First-principles data

formula; space group; system; functional; remark; result
gas-phase OCH2CF3 elimination from SiCl3(OCH2CF3)⁻ yielding SiCl3⁻; -; -; ωB97M-V//ωB97X-D3(BJ); not checked against measurements; D(0 K) 2.69 eV
fluorinated m-ZrO2(-111) with 18.0 F/nm²; -; reaction ZrI3* + F* + HI(g) → ZrI4* + HF(g) at a top Zr atom (originally bonded to already come out onto the surface, 6.4 Å from its site, and has 6 F), in a rebuilt form of the surface, 1.33 nm² cell; rev-vdW-DF2//r²SCAN+rVV10; "not checked against measurements; a state may be metastable; includes a rearrangement of the surface; the surface has many rebuilt forms, and lower ones may exist; the surface is metastable, as it has a lower form"; reaction energy of the ligand's uptake 0.50 eV
amorphous In-Ga-Zn-O (In:Ga:Zn = 10:1:1); -; "O atom (bonded to 3 In and 1 Zn; 3.32 Å from the defect) at an O vacancy holding one H (charge +1; as H on metal; the missing O was bonded to 2 In and 1 Ga; nearest metals Ga at 2.0 Å, In at 2.4 Å, In at 2.7 Å, In at 3.1 Å and In at 3.3 Å)"; r2SCAN; "such values missed their lab check; a learned potential made the glass"; "NQCC C_Q for ¹⁷O 2.21 MHz; electric field gradient asymmetry parameter 0.82"
SiH2N(C(CH3)(NCH(CH3)2))(CH(CH3)2) adsorbed on the Co(0001) surface; -; -; rev-vdW-DF2; -; "nearest surface Co distance from adsorbate N 2.04 Å; nearest surface Co distance from adsorbate Si 2.20 Å; nearest surface Co distance from adsorbate H 1.61 Å; longest carbon-carbon bond length in the adsorbate 1.53 Å; longest C-N bond length in the adsorbate 1.51 Å; intra-adsorbate N–Si bond length 1.88 Å"
atomic I adsorbed on Al-terminated γ-TiAl(110); -; -; RPBE//rev-vdW-DF2; the same calculation in rev-vdW-DF2 missed its lab check; "E_ads (negative if bound) -2.19 eV; E_form using HI gas and H2 gas as references -1.15 eV"
wurtzite gallium(III) nitride; P63mc; interstitial H; r2SCAN; -; "Q_Bader(H), q = +1 0.25 e; Q_Bader(H), q = -1 -0.59 e"
conversion of the ring species cyclo[C(CH3)CH2CH2CH2CH]* to cyclo[C(CH3)CH2CH2CHCH]* with release of H* onto Ru(0001); -; -; harmonic transition-state theory on rev-vdW-DF2; this method missed its lab check on barriers; "log10(k_1/s⁻¹), forward step, T = 200 °C 11.6; log10(k_1/s⁻¹), forward step, T = 300 °C 11.9; log10(k_1/s⁻¹), forward step, T = 400 °C 12.1; log10 of the reverse rate coefficient in s⁻¹ per surface site at 300 °C, for unit coverages of the reacting species 7.0; log10 of the probability of reaction per surface impingement from the gas at 300 °C 0.0"
a free-standing (001) film of 6 cation layers cut from tetragonal (P42/nmc) ZrO2; -; indexed on a 3.6 × 3.6 × 5.2 Å cell, bare; r²SCAN+rVV10; "not checked against measurements; the k-mesh can miss a band edge"; mean electron affinity χ of the two faces, referenced to the bulk conduction band minimum 3.54 eV
4H-SiC; P63mc; K on Si's site, on the 2a site with 4 C neighbours at a mean 1.88 Å; HSE06; -; "K–C nearest-neighbour bond length for charge -2 2.27 Å; K displacement from the ideal lattice site, charge state -2 0.18 Å; K–C nearest-neighbour bond length for charge -3 2.36 Å; K displacement from the ideal lattice site, charge state -3 0.02 Å"
(-111)-oriented monoclinic HfO2 after surface hydroxylation (2.3 × 10¹⁴ terminal and 2.3 × 10¹⁴ bridging OH groups/cm²); -; "surface O atom (bonded to 2 Hf, and to Hf of the adsorbate; accepting an H bond from O; 0.7 Å below the adsorbate-free surface's top heavy atom) beside reacted HfCl4 (split into Cl3Hf (on Hf and O) and Cl (on Hf)), coverage 0.76 per nm²"; r²SCAN ΔSCF on r²SCAN+rVV10 geometries; "its lab check passed, but had no case like this; other products may be lower"; "O 1s core-electron binding energy (CEBE) from the adsorbate-free substrate's vacuum level on a scale anchored to one measured line 535.54 eV; O 1s chemical shift referenced to the substrate's own O 1s line 0.34 eV; initial-state O 1s chemical shift referenced to the substrate signal 0.19 eV; screening component of the substrate-referenced oxygen 1s binding-energy shift 0.15 eV"
InGaZnO4; P2/m; Au on Ga's site, with its cations ordered, in its lowest form at each charge; r2SCAN; "the supercell may bias an open shell's anisotropy; not checked against measurements"; "lowest eigenvalue of the elastic dipole tensor in charge state -1, with the Fermi level at the VBM (positive for lattice expansion) 6.7 eV; middle eigenvalue of the elastic dipole tensor, charge state -1, E_F at the valence band maximum (positive for lattice expansion) 12.4 eV; elastic dipole tensor, max. principal value (q = -1, E_F at VBM, > 0 for expansion) 16.8 eV"
amorphous In-Ga-Zn-O (In:Ga:Zn = 1:2:1); -; "O atom (bonded to 1 In and 2 Ga; 3.51 Å from the defect) at an O vacancy holding one H (charge -1; as H on metal; the missing O was bonded to 1 In and 2 Ga; nearest metals Ga at 1.9 Å, In at 2.5 Å, Ga at 2.7 Å, In at 3.0 Å and In at 3.6 Å)"; LAK on r²SCAN geometries; "such values missed their lab check; a learned potential made the glass; metals trap two of the electrons, and in HSE06 such forms are almost never as stable as charge +1; includes a lasting rearrangement of the glass"; NQCC C_Q for ¹⁷O 5.37 MHz